{"compound": "GaKH", "space_group": "C2/m", "system": "Cs_K center, 1 in 24", "method": "r2SCAN", "lattice constant a [Å]": 8.109, "lattice constant b [Å]": 4.705, "lattice constant c [Å]": 7.384, "mean distance from the doped site to its 4 nearest neighbours [Å]": 2.867, "change in volume per atom [%]": 1.166}
{"compound": "Zr4C2O", "space_group": "C2/m", "method": "r2SCAN", "lattice constant a [Å]": 12.26, "lattice constant b [Å]": 3.279, "lattice constant c [Å]": 5.683, "density [g/cm³]": 6.609, "mean distance to the nearest neighbour [Å]": 2.278, "β of the conventional cell [°]": 117.1}
{"compound": "Hf2CuLaN4", "space_group": "Cmcm", "system": "Ba_La center, 1 in 6", "method": "r2SCAN", "lattice constant a [Å]": 3.310, "lattice constant b [Å]": 11.02, "lattice constant c [Å]": 11.21, "mean distance from the doped site to its 2 nearest neighbours [Å]": 2.549, "change in volume per atom [%]": 0.832}
{"compound": "Ru2YGeC", "space_group": "Cmcm", "system": "La_Y center, 25% La", "method": "r2SCAN", "lattice constant a [Å]": 3.912, "lattice constant b [Å]": 11.11, "lattice constant c [Å]": 7.277, "mean distance from the doped site to its 4 nearest neighbours [Å]": 2.797, "change in volume per atom [%]": 1.696}
{"compound": "MAX-phase GaMo2C", "system": "Ta_Mo center, 1 in 16", "method": "r2SCAN", "lattice constant a [Å]": 3.066, "lattice constant c [Å]": 13.07, "mean distance from the doped site to its 3 nearest neighbours [Å]": 2.139, "change in volume per atom [%]": 0.502}
{"compound": "RuCuAl", "space_group": "F-43m", "system": "Au substituting for Ru, 1 in 8", "method": "PBEsol", "lattice constant a [Å]": 5.634, "mean distance from the doped site to its 4 nearest neighbours [Å]": 2.481, "change in volume per atom [%]": 1.394}
{"compound": "ramsdellite TiO2", "space_group": "Pnma", "system": "Sb_Ti center, 25% Sb", "method": "r2SCAN", "lattice constant a [Å]": 9.721, "lattice constant b [Å]": 3.033, "lattice constant c [Å]": 4.868, "mean distance from the doped site to its 6 nearest neighbours [Å]": 2.014, "change in volume per atom [%]": 5.511}
{"compound": "IrTiO4", "space_group": "I4_1md", "method": "r2SCAN", "lattice constant a [Å]": 6.508, "lattice constant c [Å]": 6.003, "density [g/cm³]": 7.943, "mean distance to the nearest neighbour [Å]": 1.938, "shortest distance between two atoms [Å]": 1.918}
{"compound": "AlB2-type CrB2", "system": "P_B center, 12.5% P", "method": "r2SCAN", "lattice constant a [Å]": 3.071, "lattice constant c [Å]": 3.170, "mean distance from the doped site to its 3 nearest neighbours [Å]": 1.889, "change in volume per atom [%]": 10.14}
{"compound": "NiScLiSi", "space_group": "F-43m", "method": "r2SCAN", "lattice constant a [Å]": 5.938}
{"compound": "CsAsH", "space_group": "C2/m", "system": "Si_As center, 1 in 12", "method": "r2SCAN", "lattice constant a [Å]": 12.21, "lattice constant b [Å]": 5.676, "lattice constant c [Å]": 5.157, "mean distance from the doped site to its nearest neighbour [Å]": 1.556, "change in volume per atom [%]": 0.506}
{"compound": "Sc6BSe5", "space_group": "C2/m", "system": "Br substituting for Se (site 3 of 3), 1 in 15", "method": "r2SCAN", "lattice constant a [Å]": 6.609, "lattice constant b [Å]": 11.49, "lattice constant c [Å]": 6.619, "mean distance from the doped site to its 6 nearest neighbours [Å]": 2.908, "change in volume per atom [%]": 0.620}